First-principles data

## SiO2 on fully relaxed (001) Si0.5Ge0.5, Ge atom (bonded to 2 Si at 2.41 Å and 1 Ge at 2.47 Å; 0.0 Å from the defect's centre; 0.9 Å into the Si0.5Ge0.5 from the interface) at a Ge dangling bond (backed by two Si and one Ge) (charge 0; spin moment 1 μB; 0.9 Å into the Si0.5Ge0.5 from the interface) in a stack
hybrid DFT (HSE06) results
remark: one small model of the interface; the alloy is an ordered stand-in
net charge on Ge from ground-state IAO population analysis: -0.11 e

## a free-standing (011) film of 8 cation layers cut from polar orthorhombic (Pca21) Hf0.5Zr0.5O2, polar axis c, Hf and Zr in alternate planes, at -1.5% biaxial strain, bare
r²SCAN+rVV10 results
remark: not checked against measurements; it may have no barrier to the lower form; only metastable
cation layer 7 effective coordination number (layers numbered from the +P face): 6.2
cation layer 8 effective coordination number (layers numbered from the +P face): 5.3

## gas-phase dissociative electron attachment e⁻ + Co(CO)2(NO)(PMe3) → Co(CO)2(NO)⁻ + PMe3
ωB97M-V//ωB97X-D3(BJ) results
remark: not checked against measurements; spin-contaminated
thermochemical threshold Eth(0 K): 0.02 eV

## 4H-SiC, vanadium replacing Si adjacent to B replacing C, in its lowest form at each charge
hybrid DFT (HSE06) results
remark: not checked against measurements
change in defect formation energy at -1.5% volumetric strain under hydrostatic deformation, charge state -1, Fermi level at the VBM: 182 meV
change in defect formation energy at +1.5% volumetric strain under hydrostatic deformation, charge state -1, Fermi level at the VBM: -179 meV
E_form(ε_biax = -2%) − E_form(ε_biax = 0), (001) plane, q = -1, EF = EV: 511 meV
E_form(ε_biax = +2%) − E_form(ε_biax = 0), (001) plane, q = -1, EF = EV: -688 meV
formation enthalpy change of the defect in charge state -1 with uniaxial loading along [100] to -1% strain, preferred orientation, Fermi energy at the valence-band edge: 36 meV
formation enthalpy change of the defect in charge state -1 with uniaxial loading along [100] to +1% strain, preferred orientation, Fermi energy at the valence-band edge: -163 meV

## S diffusion along the coincidence interface of Rh(111) with N-terminated wurtzite AlN(000-1), matched at 4:3 surface cells, rotated by 30°, AlN strained by -0.1% and -0.1%
RPBE results
remark: the same calculation in r2SCAN missed its lab check; an idealized interface; may depend on the cell's width
E_segr vs the solute in its ground-state site in bulk Rh (<0 = bound): -1.66 eV

## C2H2* dissociation to 2 CH* on the Al termination of NiAl(100)
rev-vdW-DF2 results
remark: not checked against measurements
ΔrE for separately adsorbed species: -0.11 eV

## gas-phase reaction BBr3(py) + e⁻ → BBr2(py)⁻ + Br, py: pyridine
CCSD(T)//ωB97X-D3(BJ) results
remark: not checked against measurements
thermochemical threshold Eth(0 K): 1.96 eV

## α-Al2O3, Si–C complex (SiAl–CO), charge 0, spin 1/2, about C1 symmetry, nucleus: C with 1 Si at 1.80 Å and 3 Al at 1.92 to 2.04 Å, part of the defect and with the most spin
r²SCAN on HSE06 geometries results
remark: in a test radical the isotropic part was over 25% off the all-electron value
¹³C isotropic hyperfine parameter a_iso: 90.0 MHz
b(¹³C) (where A∥ = a + 2b): 67.3 MHz

## a-InGaZnO (In:Ga:Zn = 2:1:2), In atom (bonded to 6 O; 2.86 Å from the defect) at interstitial H (charge -1; as a hydroxyl; nearest metals Zn at 2.6 Å, In at 2.6 Å, In at 2.9 Å, In at 2.9 Å and In at 3.0 Å)
DFT (r2SCAN) results
remark: not checked against measurements; a learned potential made the glass; it may ionize in a larger cell; metals trap two of the electrons, and in HSE06 such forms are almost never as stable as charge +1; without the cell's charged background, about 0.2 eV higher per unit of positive charge; with the core hole its sign may differ
In 1s binding energy shift in the initial-state approximation, relative to the In mean in the pristine film: -0.01 eV
initial-state indium 1s core-electron binding energy minus that of the same atom without the defect: 0.07 eV

## reactant complex of the gas-phase addition W((CH3)3CN)2(N(CH3)2)2 + SiH2Cl2 → W(SiH2ClNC(CH3)3)((CH3)3CN)(N(CH3)2)2Cl, singlet
PW6B95-D3(BJ)//ωB97X-D3(BJ) results
remark: not checked against measurements
ΔH(298 K) relative to separated reactants: -28.6 kJ/mol

## bare Pd(111), ordered monolayer of the carboxylic acid C5H10O2 (R-COOH → RCOO* + ½ H2, R = butyl), 4.36 molecules per nm², 2 per cell
optB88-vdW on rev-vdW-DF2 geometries results
remark: this kind of calculation missed its lab check; r2SCAN+rVV10's magnetism here may be an artefact; such changes were mostly too negative; noisy by about 0.05 eV
ΔΦ: -1.19 eV

## rhombohedral perovskite LaAlO3, N replacing O (NO), net spin 1 μB at charge 0 and 0 μB at charge -1
HISS results
remark: such barriers missed their lab check, and real ones can be far lower
classical barrier to electron trapping by the defect in charge state 0, from configuration-coordinate curves: 1.23 eV
activation barrier for capture of an electron at charge 0, Marcus model: 1.28 eV
Marcus hole-capture barrier, q = -1: 0.47 eV

## gaseous Ga(NMe2)2, name: bis(dimethylamido)gallium
G0W0@ωB97X-D3(BJ)//ωB97X-D3(BJ) results
remark: not checked against measurements
binding energy of occupied level 7, counted from the highest, with levels of like energy grouped: 12.9 eV
binding energy of occupied level 8, counted from the highest, with levels of like energy grouped: 13.1 eV
binding energy of occupied level 9, counted from the highest, with levels of like energy grouped: 13.7 eV
binding energy of occupied level 10, counted from the highest, with levels of like energy grouped: 14.8 eV
binding energy of occupied level 11, counted from the highest, with levels of like energy grouped: 15.3 eV
binding energy of occupied level 12, counted from the highest, with levels of like energy grouped: 15.5 eV

## vacant oxygen site near the boundary between (001)-oriented SnO and its amorphous Al2O3 overlayer, 2.6 Å into the amorphous Al2O3 from interface 2, at a site bonded to 3 Al
r²SCAN+rVV10 results
remark: one site in one model; one charge is only metastable; the same calculation in HSE06 missed its lab check
ε(+1/0) − E_VBM, SnO: -0.37 eV

## Si2H6* → SiH3SiH2* + H* over Ni/Si-terminated NiSi(111) carrying 1.9 dmap/nm², 1.54 nm² cell, dmap: 1-dimethylamino-2-propoxide
RPBE//rev-vdW-DF2 results
remark: an adsorbed state may be short-lived; the layer has a lower arrangement that the search missed; the surface itself rearranges; the reactant is unbound in this method, so this means little
activation energy from the adsorbed reactant: 0.03 eV

## amorphous MgSiO3, one Ar atom, at one cell's bottleneck, in a ring of 3 Mg, 3 Si and 6 O atoms, centred 2.03 Å from the nearest atom of the undisturbed glass, closest contact Ar to O 2.45 Å, at the transition state
r²SCAN+rVV10 results
remark: a learned potential made the glass; bonds of the glass change; one of the path's saddles is unconfirmed, so the barrier may be too low; a lower path may be missing
net Bader charge of the argon atom: -0.05 e
displacement of the most displaced atom of the amorphous host: 1.05 angstrom
strain energy of the glass network: 1.55 eV

## reaction SiH3N(CH3)2* → N(CH3)2* + SiH3* on Si-terminated C54-TiSi2(111) precovered with 8.8 CH3 per nm², 1.36 nm² cell
harmonic transition-state theory on r²SCAN+rVV10//rev-vdW-DF2 results
remark: the same calculation in rev-vdW-DF2 missed its lab check on clean surfaces' barriers; the barrier may be far too high, as the path may not begin at the reactant's lowest pose; the surface itself rearranges; the layer rearranges into a higher form than its reference, and a lower one may exist; may include a further rebuilding of the surface; the barrier may be far too high, as the top wasn't joined to the reactant; no saddle, as the path falls straight to the products; may be too fast, as any rise to the separated fragments isn't counted
common logarithm of the reaction probability per surface collision from the gas phase at 300 °C, layer blocking not included: -23.1

## monoclinic HfO2, vacancy–N complex (VO–NO), on the O site with 4 Hf neighbours at a mean 2.20 Å and the O site with 3 Hf neighbours at a mean 2.08 Å, net spin 0 μB at charge +1 and 1 μB at charge 0
DD-r²SCAN results
remark: the host also self-traps holes; such barriers missed their lab check, and real ones can be far lower
hole capture barrier Eb (classical, CCD, initial charge state q = 0): 2.49 eV
Marcus hole-capture barrier, q = 0: 2.19 eV

## α-cristobalite SiO2(101) slab bearing 4.9 single silanols (≡Si-OH) per square nanometer of surface, band of the O-H stretch of OH bonded to Si (one mode per cell) at the reacting site after the step O-HfBr3* + H → O-HfBr2* + HBr (earlier: HfBr4 binds at O-H and loses Br as HBr), 1.6 nm² cell
r²SCAN+rVV10 results
remark: the product may have lower forms
mean length of the bonds involved in the stretch: 0.961 angstrom
longitudinal Cartesian force constant between the bonded atoms: 50.0 eV/Å²

## single-layer InSe stacked on polar single-layer Ga2Te3 with the α-In2Se3 structure, 1×1 on 1×1 cells, the polar layer strained to fit, the polar layer's dipole towards InSe, which lies on its fourfold side
rev-vdW-DF2 results
remark: not checked against measurements; rough, as the gap is nearly or fully closed; sensitive to the choice of valence shells
binding energy between the layers: 16.79 meV/Å²
interlayer separation measured between the facing planes of atoms: 3.170 angstrom

## H-covered diamond(110), neutral Sn atom on C's site, 1.07 nm² cell
r²SCAN+rVV10 results
Sn Bader charge (5th atomic layer): 1.77 e

## WO3 [P21/c], Au replacing W (AuW)
r²SCAN with HSE06 band edges results
remark: a further charge may be stable
most positive thermodynamically stable charge state: 0.00 e
lowest stable charge state: -3 e

## SiH3F* dissociation to SiH3* + F* over Si-terminated HfSi(210) (lattice constants b < c < a)
optB88-vdW//rev-vdW-DF2 results
remark: the same calculation in rev-vdW-DF2 missed its lab check
activation energy from the adsorbed reactant: 0.56 eV
apparent activation barrier, referenced to the gas-phase reactant: -0.78 eV

## Si(110)/SiO2/HfO2 stack, O atom (bonded to 4 Hf at 2.03 to 2.77 Å; 2.6 Å from the defect's centre; 1.1 Å into the amorphous HfO2 from the SiO2/HfO2 interface nearest the channel's upper face) at an O vacancy (charge 0; 1.5 Å into the amorphous HfO2 from the SiO2/HfO2 interface nearest the channel's upper face) in a stack
PBEsol ΔSCF on HSE06 geometries results
remark: atoms' shifts narrowly missed their lab check; one small model of the interface; includes this model's interface dipole
O 1s BE shift vs. the mean BE inside defect-free a-SiO2 on the channel's top surface: -1.14 eV
initial-state contribution to the O 1s core-level shift, referenced to the mean line in the defect-free amorphous SiO2 on the channel's upper face: 0.05 eV
final-state (screening) part of the O 1s shift relative to the mean line inside the amorphous SiO2 on the channel's upper face without the defect: -1.19 eV

## reaction MoH2(EtCp)2* → MoH2(cyclo[C(CHCH3)CHCHCHCH])(EtCp)* + H* on Mo(110) precovered with 9.1 O per nm², 1.75 nm² cell
harmonic transition-state theory on rev-vdW-DF2 results
remark: this method missed its lab check on clean surfaces' barriers; an adsorbate's ring lies on the surface, and has nearly left its metal; may be too fast, as any rise to the separated fragments isn't counted
200 °C forward rate constant, log10(k/s⁻¹): 8.7
300 °C forward rate constant, log10(k/s⁻¹): 9.3
400 °C forward rate constant, log10(k/s⁻¹): 9.7

## zinc blende GaAs [F-43m], Mn replacing Ga (MnGa), charge 0, spin 2, about C3v symmetry, nucleus: Ga with 4 As at 2.43 to 2.46 Å, 4.04 Å from the atom with the most spin, mean of 6 alike
PBEsol on HSE06 geometries results
spin density integrated over the atom's Voronoi cell: 0.016 electrons

## ordered AlSb0.75As0.25 [P-43m], interstitial Ti (Ti_i), an ordered alloy
DD-RSH-CAM results
remark: a lower state may be missing; spin-orbit coupling matters here, and is left out; less sure for a partly filled d or f shell; this method missed its lab check
(2+/+) thermodynamic transition level above the valence band edge: 0.63 eV
(2+/+) thermodynamic transition level below the conduction band edge: 0.85 eV

## gaseous Ga(allyl), name: (allyl)gallium
G0W0@ωB97X-D3(BJ)//ωB97X-D3(BJ) results
remark: not checked against measurements
binding energy of occupied level 2, counted from the highest, with levels of like energy grouped: 9.0 eV
binding energy of occupied level 3, counted from the highest, with levels of like energy grouped: 12.8 eV
binding energy of occupied level 4, counted from the highest, with levels of like energy grouped: 13.3 eV
binding energy of occupied level 5, counted from the highest, with levels of like energy grouped: 13.4 eV
binding energy of occupied level 6, counted from the highest, with levels of like energy grouped: 14.7 eV
binding energy of occupied level 7, counted from the highest, with levels of like energy grouped: 16.2 eV

## gas-phase protolysis Mo((CH3)3CN)2(N(CH3)2)2 + HCOOH → Mo((CH3)3CN)2(N(CH3)2)(HCOO) + HN(CH3)2
ωB97M-V//ωB97X-D3(BJ) results
remark: this method missed its lab check on transition metals' reaction enthalpies
heat of reaction ΔH at 298 K: -45.2 kJ/mol
ΔG_rxn (100 °C, 1 bar): -41.3 kJ/mol
ΔG_rxn (200 °C, 1 bar): -40.7 kJ/mol
ΔG_rxn (300 °C, 1 bar): -40.2 kJ/mol
ΔG_rxn (400 °C, 1 bar): -39.8 kJ/mol

## amorphous Ga-Zn oxide (Ga:Zn = 1:5), O atom (neighbours Zn at 1.91 Å (which has 4 O), Zn at 1.99 Å (4 O), Zn at 2.02 Å (5 O), Zn at 2.03 Å (4 O); 3.3 Å from the defect) at an O vacancy (charge 0; the missing O was bonded to 2 Ga and 1 Zn; nearest metals Ga at 1.3 Å, Ga at 1.5 Å, Zn at 2.6 Å, Zn at 3.1 Å and Zn at 3.1 Å), 1 eV broadening, energy scale calibrated to ZnO's measured peak
r²SCAN with half a core hole results
remark: such values missed their lab check; a learned potential made the glass
rising-edge energy at 0.25 Mb in the O K-edge absorption spectrum: 532.27 eV
center of mass of the O K-edge XAS spectrum between 528 and 548 eV: 538.92 eV
E_peak (O K-edge XAS, peak 1 of 2): 535.2 eV
position of the 2nd of 2 oxygen K-edge absorption peaks: 545.5 eV

## interstitially incorporated Mo in amorphous MgSiO3, Fermi level at mid-gap
PBEsol on r²SCAN geometries results
remark: not checked against measurements; a learned potential made the glass; a higher charge may be more stable
q of the most stable charge state: 3 e

## GeTe [R3m], polar rhombohedral structure, in tension along [10-11], other stresses relaxed
DFT (r2SCAN) results
ΔV/V0 at 13.8% tensile strain: 8.8 %
ΔV/V0 at 15% tensile strain: 9.9 %
ΔV/V0 at 17.5% tensile strain: 12.9 %